First-principles data

Within TASK on r2SCAN+rVV10 geometries, a short-circuited W(110)/Hf0.5Zr0.5O2(001)/W(110) capacitor with a polar Pca2_1 film (8 cation planes thick, ordered alloy, bcc W strained to fit the film, abrupt single-domain model, polarization counted from cubic fluorite, with Y in place of all the outermost cations and 1/2 O removed for each outermost cation at its top interface, polarized toward the top interface) (remark: not checked against measurements) is found to have an out-of-plane electric field E_film (negative if opposed to the polarization P) of -2.5 MV/cm.